First-principles data

At the r2SCAN+rVV10 level, the ligand transfer F* + GaCl3 → Cl* + GaFCl2, which hands Cl to a top Hf atom (originally bonded to 6 F) on HfF4(100) (1.52 nm² cell) shows a d(Cl–Hf) of the new bond in the product of 2.30 Å.